1. monoclinic hafnium oxide, substitutional nitrogen on the oxygen site next to substitutional silicon on the hafnium site (N_O–Si_Hf): PBE0 (remark: some electrons of N_O–Si_Hf(-2) may be the host's own) binding energy E_b for (N_O-Si_Hf) (q = -2) from N_O (q = -1) + Si_Hf (q = -1) (> 0 is attractive) -0.22 eV
2. orthorhombic Sr4Ti4O11 (Amm2), (111) facet, terminated by half a layer of Ti, with Sr2O5, 2 Ti and Sr2O5 beneath: r2SCAN electron work function 2.55 eV
3. trigonal Ba4Ir2O9 (P-3m1), (01-12) facet, terminated by half a layer of O, with Ir, 2 O and BaO beneath: r2SCAN shift of the outer O atoms toward the vacuum, relative to the slab midplane -0.42 Å
4. m-zirconia, substitutional silicon on the oxygen site (Si_O), 4e position (0.43, 0.17, 0.66), grown under conditions most conducive to this defect: r²SCAN with HSE06 band edges (remark: further charges may be stable) energy of formation for net charge +4 with the electron chemical potential at the VBM -9.82 eV, energy of formation for net charge +3 with the electron chemical potential at the VBM -6.02 eV, energy of formation for net charge +2 with the electron chemical potential at the VBM -3.14 eV, energy of formation for net charge 0 with the electron chemical potential at the VBM 5.21 eV, energy of formation for net charge -1 with the electron chemical potential at the VBM 9.92 eV, energy of formation for net charge -2 with the electron chemical potential at the VBM 14.42 eV
5. cubic Cd3BeSe4 (P-43m), hydrogen interstitial (H_i): DD-RSH-CAM (-1/+1) defect level above the top of the valence band 1.97 eV, (-1/+1) defect level below the bottom of the conduction band 0.63 eV
6. orthorhombic calcium scandate (CaSc2O4) (Cmcm), vacant scandium site (Va_Sc), at the allowed chemical potentials that minimize its formation energy: r²SCAN with HSE06 band edges (remark: further charges may be stable) energy of formation for net charge +1 with the electron chemical potential at the VBM 4.09 eV, energy of formation for net charge 0 with the electron chemical potential at the VBM 5.21 eV, energy of formation for net charge -1 with the electron chemical potential at the VBM 6.71 eV, energy of formation for net charge -2 with the electron chemical potential at the VBM 7.17 eV, energy of formation for net charge -3 with the electron chemical potential at the VBM 9.01 eV
7. cubic Ca2Ir2O7 (Fd-3m), (111) facet, terminated by 3 O, with O beneath: r2SCAN electron work function 6.31 eV
8. brannerite-type ZnV2O6 (C2/m), V on Zn's site, in the growth that favours it most: r²SCAN with HSE06 band edges midgap formation energy -0.20 eV
9. cubic Y6Pt13Al4 (Im-3m), (211) facet, Pt-terminated, with Y, half a layer of Al and Y2Pt2 beneath: r2SCAN shift of the outer Pt atoms toward the vacuum, relative to the slab midplane -0.20 Å
10. TbTc2 (P63/mmc), (10-10) surface, ending in Tb2Tc over 2 Tc: r2SCAN γ_surf 1.74 J/m^2
11. h-boron nitride (P6_3/mmc), boron-on-nitrogen antisite next to substitutional magnesium on the boron site (B_N–Mg_B): HSE06 (remark: B_N–Mg_B(+3) may not be converged; B_N(+1) may not be converged) binding energy E_b for Fermi level at the valence band maximum (> 0 is attractive) 7.87 eV
12. tetragonal CuIn3P2Te2 (P-4m2), substitutional fluorine on the tellurium site (F_Te): HSE06 (0/+1) defect level above the top of the valence band 0.80 eV, (0/+1) defect level below the bottom of the conduction band 0.00 eV